Simulation summary

Calculations on MoBr₄* → MoBr₃* + Br* on Mo(110) precovered with 7.1 CH₃/nm² (simulation cell of 1.12 nm² in the surface plane) with r2SCAN+rVV10//rev-vdW-DF2 (remark: the same calculation in rev-vdW-DF2 missed its lab check on clean surfaces' barriers; the clean surface's value is doubtful) yield an ETS(covered) − ETS(clean), both relative to the gas phase of 5.29 eV.

With rev-vdW-DF2, we obtain for the reaction Ru(tmm)(CO)3* + O* → Ru(CH2C(CH)CH2)(CO)3* + OH* on Ru(10-15) precovered with 8.9 O per nm² (1.69 nm² cell, tmm: trimethylenemethane) (remark: this method missed its lab check on clean surfaces' barriers; the layer has a lower arrangement that the search missed; the barrier may be far too high, as the path may not begin at the reactant's lowest pose; the layer rearranges into a higher form than its reference, and a lower one may exist; the search may have missed a lower arrangement of the layer; the clean surface's cell may differ in width; the clean surface's value is doubtful) an ETS(covered) − ETS(clean), both relative to the gas phase of 3.05 eV.

With RPBE//rev-vdW-DF2, we obtain for CH₃CH₂I* → CH₃CHI* + H*, Rh(111), 2.5 Me-amd nm⁻² precoverage (1.57 nm² cell, Me-amd: N,N'-dimethylacetamidinate) (remark: the barrier may be too high, as the path starts above the reactants' lowest state; the clean surface's cell may differ in width; the clean surface's value is doubtful) an ETS(covered) − ETS(clean), both relative to the gas phase of 1.97 eV.